Simulation summary

An O atom (bonded to 1 In and 3 Zn; 3.42 Å from the defect) at an O vacancy (charge +2; the missing O was bonded to 4 Zn; nearest metals Zn at 2.3 Å, Zn at 2.4 Å, Zn at 2.4 Å, Zn at 3.3 Å and Zn at 3.4 Å) in non-crystalline InGaZnO4 was studied in HSE06 on r2SCAN geometries (remark: such values missed their lab check; a learned potential made the glass), where its ¹⁷O QCC (C_Q) equals 3.88 MHz.
Within DFT-r2SCAN, an As vacancy–H complex in the interface region of Al2O3 on the As-terminated (001) surface of GaAs (0.7 Å beneath the top (001) surface of GaAs, As-terminated, in contact with Al2O3, interface 1) (remark: one site in one model; the defect moves or rebonds away from this site; includes a wider rearrangement of the stack; its depth differs with its charge; not checked against measurements) is found to have an Eb (>0 bound) vs. interstitial H at 7.3 Å in GaAs, EF = E_VBM(GaAs) of 1.88 eV.
NH3-assisted hydrolysis of the Si–O bond of Si(OH)2–O in the cyclic cluster Si(OH)2O(SiH2O)4 modelling SiO2, in aqueous solution (3 added explicit waters, c(etchant) = 1 mol/L, along the associative path) was studied in ωB97M-V/C-PCM//B3LYP-D4 (remark: this method missed its lab check; the change with temperature is unreliable), where its log10 of the per-bond transition state theory rate in s⁻¹ at 80 °C in 1 M etchant equals 2.2.
Within PBEsol on HSE06 geometries, substitutional vanadium on the Ga site in gallium monoarsenide (charge -1, spin 3/2, about C3v symmetry, nucleus: As with 4 Ga at 2.44 to 2.45 Å, 6.31 Å from the atom with the most spin, mean of 3 alike) (remark: the isotropic part lacks core polarization; in a test radical the isotropic part was over 25% off the all-electron value) is found to have a ⁷⁵As isotropic hyperfine coupling constant a_iso of 33.9 MHz and a b(⁷⁵As) (anisotropic hf term, A∥ = a + 2b) of 0.80 MHz.
Si-Ge bond breaking by OH⁻(aq) in SiGe modeled as a Si(GeH3)(SiH3)(OH)-GeH3 cluster (3 added explicit waters, c(etchant) = 1 mol/L, along the associative path) was studied in B3LYP-D4/C-PCM (remark: this method missed its lab check; ωB97M-V's barriers for Ge and SiGe are far above those from measured etch rates), where its Gibbs free energy increase at 25 °C between the two points that define the ωB97M-V barrier equals 70.2 kJ mol⁻¹.
Within optB88-vdW//rev-vdW-DF2, CH3OH* dissociation to CH3* + OH* on Mo(321) with 1.8 acac/nm² preadsorbed (1.67 nm² cell, acac: acetylacetonate) (remark: the same calculation in rev-vdW-DF2 missed its lab check on clean surfaces' barriers; the layer has a lower arrangement that the search missed; the program warned about an electronic state) is found to have a barrier height from the adsorbed reactant to the transition state of 0.78 eV and an Ea,rev (from separately adsorbed products) of 3.00 eV.
Within DFT-r2SCAN, a Zn atom (bonded to 4 O at 1.91 to 1.99 Å) in amorphous In-Ga-Zn-O (In:Ga:Zn = 2:3:1) (pristine structure from quench run 4) (remark: such values missed their lab check; a learned potential made the glass) is found to have a ⁶⁷Zn quadrupole coupling C_Q (eQV_zz/h) of 5.0 MHz and an EFG asymmetry parameter η of 0.63.
Within PBEsol ΔSCF on r2SCAN+rVV10 geometries, a surface F atom (bonded to Si of the adsorbate; 0.2 Å above the adsorbate-free surface's top heavy atom) beside reacted Si(OEt)4 (split into C6H15FO3Si (with F from the slab, with no bond to the surface) and C2H5O (on Si)) on dimerized Si(100) (2×1) with a monolayer of F, one on each dimer atom (adsorbate coverage of 0.85 per nm²) (remark: its lab check passed, but had no case like this; other products may be lower) is found to have a F 1s binding energy (referenced to the vacuum level of the adsorbate-free surface, calibrated to one measured line) of 691.55 eV.
The reaction Si-N + CH3OH → Si-OCH3 + H-N of one molecule with one Si-N bond in amorphous SiOCN with 11% H (modelled as Si40O40N18C10H14) (at one 1.72 Å bond picked for a low transition state, with the attacked Si bonded to 1 O and 3 N, and the leaving N to 1 H and 2 Si at angles of 116° and 116° to the bond) was studied in transition-state theory on r2SCAN+rVV10 (remark: not checked against measurements; the glass is a bond-switching model; the attacked bond doesn't fully break; no tunnelling or back reaction), where its lg A at 25 °C (prefactor A in s⁻¹, incl. ZPVE contribution) equals 14.4, its log10 of the rate constant in s⁻¹ from the pre-reaction complex at 400 °C equals 5.6, its log10 per-bond rate (s⁻¹, equilibrated with 1 bar of gas, 400 °C) equals 4.1, its lg A at 400 °C (prefactor A in s⁻¹, incl. ZPVE contribution) equals 13.5, its log10 of the rate constant in s⁻¹ from the pre-reaction complex at 900 °C equals 8.6 and its log10 per-bond rate (s⁻¹, equilibrated with 1 bar of gas, 900 °C) equals 4.5.
Within HSE06-D3(BJ)//r2SCAN+rVV10, the reaction CH3(g) + H* → CH4(g) (abstraction by a radical) at a surface Ge atom next to Si on H-terminated Si(001)-(2×1) (simulation box cross-sectional area: 2.36 nm2) (remark: its k-points omit Γ, so the gap may be too wide) is found to have a lowest unoccupied orbital energy of the slab on the vacuum scale after the step, once any gaseous product has left of -3.88 eV.
Within a mean-field microkinetic model on r2SCAN+rVV10//rev-vdW-DF2 (worse than guessing on published processes), atomic layer deposition (thermal) of nickel on Ni(111) from Ni(iPr-dad)2, first O2 and then NH3 (doses: 10 Pa for 2 s then 100 Pa for 10 s then 100 Pa for 10 s, with 5 s purges, iPr-dad: 1,4-diisopropyl-1,4-diazabutadiene) (remark: this model missed its lab check; the model has no sink for the precursor's carbon, so any that stays limits growth; saturation is unsure, as dense layers rebuild the surface; no growth of Ni, with solid NiO favoured; that may be false, as this functional puts deposition too far uphill) is found to have a net Ni gain per ALD cycle at a substrate temperature of 100 °C of 0.00 atoms/nm² and a net Ni gain per ALD cycle at a substrate temperature of 200 °C of 0.00 atoms/nm².
The 11 O atoms (those within 4 Å of the defect) at interstitial H (charge -1; as H on metal; nearest metals In at 1.8 Å, In at 2.0 Å, Ga at 3.1 Å, Ga at 3.5 Å and Ga at 3.7 Å) in a-InGaO (In:Ga = 1:1) was studied in DFT-r2SCAN (remark: not checked against measurements; a learned potential made the glass; usually not the lowest form at this charge; without the cell's charged background, about 0.2 eV higher per unit of positive charge), where its initial-state contribution to the mean oxygen 1s binding-energy shift from the same atoms in the absence of the defect equals -0.13 eV.
The band of the symmetric Mo-O stretch of O bonded to Hf and Mo (one mode per cell) at the reacting site before the step O-MoO2Cl* + H2O → O-MoO2(OH)* + HCl (earlier: MoO2Cl2 binds at O-H and loses Cl as HCl) on hydroxylated monoclinic HfO2(-111) with terminal and bridging OH densities of 2.3 and 2.3 nm⁻² respectively (computational cell 1.3 nm² in area) was studied in r2SCAN+rVV10, where its mean internuclear distance r of the bonds taking part in the stretch equals 1.761 Å and its k∥ (Cartesian, interatomic, along the bond) equals 33.4 eV/Å².
Within RPBE//rev-vdW-DF2, the reaction Ir(CH2CHCHCH2)(Cp)* + O* → Ir(cyclo[CCHCHCHCH])(CH2CHCHCH2)* + OH* on Ir(111) precovered with 7.4 O per nm² (slab area 1.61 × 10⁻¹⁴ cm² per cell) (remark: the clean surface's cell may differ in width) is found to have a transition-state energy relative to that on the clean surface, both referenced to the gas phase of 0.79 eV.
magnesium-doped Hf0.25Zr0.75O2 in the polar Pca2_1 phase, Mg on 6.25% of cation sites with compensating V_O on 3.12% of O sites (zero stress, single Zr23Hf7Mg2O62 SQS, single domain, axis 1 ∥ long axis, axis 3 ∥ P (fluorite reference)) was studied in DFT-PBEsol (remark: not checked against measurements), where its elastic constant C44 equals 69 GPa, its elastic constant C55 equals 71 GPa and its elastic constant C66 equals 96 GPa.
gaseous MnF4 (name: manganese tetrafluoride) was studied in G0W0@ωB97X-D3(BJ)//ωB97X-D3(BJ) (remark: not checked against measurements), where its binding energy of the occupied level numbered 7 from the HOMO, degenerate sets counted once equals 16.8 eV, its binding energy of the occupied level numbered 8 from the HOMO, degenerate sets counted once equals 17.2 eV, its binding energy of the occupied level numbered 9 from the HOMO, degenerate sets counted once equals 17.7 eV, its binding energy of the occupied level numbered 10 from the HOMO, degenerate sets counted once equals 18.1 eV, its binding energy of the occupied level numbered 11 from the HOMO, degenerate sets counted once equals 18.6 eV and its binding energy of the occupied level numbered 12 from the HOMO, degenerate sets counted once equals 36.8 eV.
Within PBEsol ΔSCF on r2SCAN+rVV10 geometries, a Ga atom (bonded to 3 C, and to 3 W of the surface) of intact adsorbed GaEt3 on bare W(110) (coverage 0.88 per nm²) (remark: its lab check passed, but had no case like this; its calibration, in a metal, may not carry over; at best metastable, as a reacted form is lower) is found to have a Ga 2p3/2 binding energy (referenced to the Fermi level, calibrated to one measured line) of 1115.93 eV.
Within DFT-r2SCAN, a Zn atom (bonded to 4 O; 3.90 Å from the defect) at interstitial H (charge -1; as a hydroxyl; nearest metals Zn at 2.3 Å, Zn at 2.3 Å, Zn at 2.5 Å, Zn at 2.6 Å and Zn at 2.8 Å) in amorphous In-Ga-Zn-O (In:Ga:Zn = 2:1:3) (remark: such values missed their lab check; a learned potential made the glass; metals trap two of the electrons, and in HSE06 such forms are almost never as stable as charge +1; includes a lasting rearrangement of the glass) is found to have a ⁶⁷Zn quadrupole coupling C_Q (eQV_zz/h) of 20.5 MHz and an EFG asymmetry parameter η of 0.64.
Within RPBE, O vacancy in the vicinity of the a-SiO2/a-Al2O3 interface (0.9 Å into the amorphous SiO2 from interface 1, total charge 0, reaction: Si-Si + a free H atom → Si• + H-Si, or a bridge of H) (remark: one path at one site in one model; not checked against measurements) is found to have an Ea,rev of 0.43 eV.
Within DFT-PBEsol, the band of the W-C stretch of C bonded to O, Ru and W (mixed with the skeletal bend at C bonded to O and W; skeletal bend at W bonded to four C and four Ru; 2 modes per cell) at the reacting site after the step W(CO)5* → W(CO)4* + CO* (earlier: W(CO)6 dissociates at its bond to CO) on bare Ru(0001) (1.0 nm² cell) (remark: the product may have lower forms) is found to have a mean internuclear distance r of the bonds taking part in the stretch of 2.009 Å.
the second transition state in the aqueous cleavage of the Ti-O bond of TiF3-OTi(OH)3 (a cluster model of TiO2) by HF (3 further explicit waters, etchant at 1 mol/L, a path on which the metal first binds the new group; at this point: H transfer) was studied in ωB97M-V/SMD//B3LYP-D4, where its WBI(Ti–O_leaving) equals 0.46, its IAO atomic charge at the Ti centre equals 1.64 e and its IAO atomic charge on the departing O atom equals -0.77 e.
Within DFT-r2SCAN, cleavage fracture on (110) planes in hafnium disilicide (space group Cmcm) (C49 (axes c < a < b), 0.70 Å gap between the separated planes, Si outermost on each side) (remark: r2SCAN probably overstates the clean faces' magnetism) is found to have an unrelaxed E_sep (opening δ = 0.15 Å) of 0.109 J m⁻², an unrelaxed E_sep (opening δ = 0.3 Å) of 0.380 J m⁻², an unrelaxed E_sep (opening δ = 0.45 Å) of 0.739 J m⁻², an unrelaxed E_sep (opening δ = 0.6 Å) of 1.130 J m⁻², an unrelaxed E_sep (opening δ = 0.8 Å) of 1.642 J m⁻² and an unrelaxed E_sep (opening δ = 1.05 Å) of 2.218 J m⁻².
Atomic oxygen adsorbed on the (100) surface of titanium(III) nitride (space group Fm-3m) (unreconstructed vicinal (501) surface, steps along [010], terrace width 10.5 Å, one O atom per 8.4 Å of step length) was studied in DFT-PBEsol (remark: the same calculation in r2SCAN+rVV10 missed its lab check), where its step-edge binding energy Eb (most favourable terrace site to most favourable step site, positive for attraction to the step) equals 1.48 eV, its step energy change Δβ per unit length (O moved from terrace to step) equals -176 meV/Å, its log10 of the step-to-terrace site occupancy ratio (most stable site of each, dilute Boltzmann estimate at 25 °C) equals 25.1, its log10 of the step-to-terrace site occupancy ratio (most stable site of each, dilute Boltzmann estimate at 200 °C) equals 15.8 and its log10 of the step-to-terrace site occupancy ratio (most stable site of each, dilute Boltzmann estimate at 400 °C) equals 11.1.
A Ga atom (bonded to 4 O; to 5 O without the defect; 2.37 Å from the defect) at an O vacancy holding one H (charge -1; as H on metal; the missing O was bonded to 3 Ga and 1 Zn; nearest metals Ga at 1.5 Å, Ga at 1.8 Å, Zn at 2.2 Å, Ga at 2.4 Å and Zn at 3.4 Å) in amorphous In-Ga-Zn-O (In:Ga:Zn = 1:4:1) was studied in DFT-r2SCAN (remark: such values missed their lab check; a learned potential made the glass; it may ionize in a larger cell; metals trap two of the electrons, and in HSE06 such forms are almost never as stable as charge +1), where its ⁷¹Ga quadrupolar coupling constant C_Q equals -17.5 MHz and its EFG asymmetry parameter η equals 0.89.
Within DFT-r2SCAN, a complex of substitutional C on the Al site and substitutional La on the Al site in sapphire (aluminum(III) oxide) (charge state +1) (remark: such values missed their lab check) is found to have a defect-induced change in the 1s binding energy of one oxygen atom 1.2 Å from the center of the defect (initial-state model, relative to the perfect crystal) of 2.91 eV, a defect-induced change in the 1s binding energy of one oxygen atom 1.8 Å from the center of the defect (initial-state model, relative to the perfect crystal) of -1.23 eV, a defect-induced change in the 1s binding energy of one oxygen atom 2.1 Å from the center of the defect (initial-state model, relative to the perfect crystal) of 2.93 eV, an initial-state O 1s ΔBE referenced to the defect-free host (1 atom, distance to defect center 2.4 Å, algebraic minimum over 2 nonequivalent sites at that distance) of -0.53 eV, an initial-state O 1s core-level binding energy shift relative to the pristine crystal for an atom 2.4 Å from the defect center (higher value of 2 inequivalent site types at that distance) of 0.09 eV and a defect-induced change in the 1s binding energy of one oxygen atom 2.7 Å from the center of the defect (initial-state model, relative to the perfect crystal) of 2.99 eV.
Within optB88-vdW//rev-vdW-DF2, AlFI adsorbed on Al-terminated D023-ZrAl3(110) (remark: the same calculation in rev-vdW-DF2 missed its lab check) is found to have a formation energy (reference phases: Al(s), HF(g), HI(g), H2(g)) of -3.86 eV.
Within PBEsol with a finer k-mesh on r2SCAN+rVV10 geometries, a short-circuited TiN(111)/Al0.67Sc0.33N(0001)/TiN(111) capacitor with a wurtzite film and Ti-terminated electrodes (8 cation planes thick, ordered alloy with zigzag chains of the rarer cation, rock-salt TiN strained to fit the film, single domain, with 1/3 O added for each outermost cation at its top interface) (remark: not checked against measurements; the electrode is strained by up to 5.6%; an interface reacted) is found to have a [E(P↑) − E(P↓)]/A of -0.42 J m⁻².
a Pca2_1 ZrO2 (010) slab in vacuum (6 cation layers) (polar axis c, 2×1 cell, bare, doped with 2 N for O and 1 O vacancy per 54 Å² cell, dopants in the second cation layer) was studied in PBEsol on r2SCAN+rVV10 geometries (remark: the same calculation in r2SCAN+rVV10 missed its lab check; the doped film is only metastable; includes a rearrangement of a face with the dopants in the middle), where its segregation energy E_seg relative to the slab center (negative = favorable) equals -0.042 eV per N.
Within r2SCAN+rVV10, a surface O atom (bonded to Si, and to Fe of the adsorbate; 0.3 Å below the adsorbate-free surface's top heavy atom) beside the adsorbed product of the step O-H* + Fe(iPr-amd)2 → O-Fe(iPr-amd)* + HiPr-amd (iPr-amd = N,N'-diisopropylacetamidinato) on α-cristobalite SiO2 (101) with silanol number αOH = 4.9 nm⁻² (single silanols) (adsorbate coverage of 0.61 per nm²) (remark: the product may have lower forms) is found to have an O–Si bond length of 1.58 Å and a d(O–Fe_ads) of 1.85 Å.
wurtzite GaN with Zn on 16.7% of the cation sites and Ti on 16.7% of the cation sites ((0001) film at -2% biaxial strain, one quasi-random Ga32Zn8Ti8N48 cell, lowest unconstrained path found for polarization reversal in 48 formula units) was studied in DFT-r2SCAN (remark: not checked against measurements), where its ferroelectric switching energy barrier equals 102.1 meV per formula unit.
a Si vacancy near the interface of a HfO2/SiO2 stack on Si(001) (Si region, 1.7 Å from its upper (001) boundary with SiO2 (interface no. 1), 4 Si in the site's first coordination shell) was studied in DFT-r2SCAN (remark: one site in one model; shallow levels aren't counted; a nearby site is lower; a lower state of another sort isn't counted; the defect moves or rebonds away from this site; includes a wider rearrangement of the stack), where its stable defect charge at EF − EV = 0, with EV that of Si equals 1 e and its stable charge state at the Si CBM equals -1 e.
Within LAK with a full core hole on r2SCAN geometries, the mean spectrum of 8 random O atoms in amorphous In-Ga-Zn-O (In:Ga:Zn = 4:2:3) (pristine, quenched model 6, 1 eV broadening, energies calibrated against the measured ZnO peak) (remark: not checked against measurements; a learned potential made the glass) is found to have a height of the only peak in the O K-edge absorption cross-section of 0.93 Mb.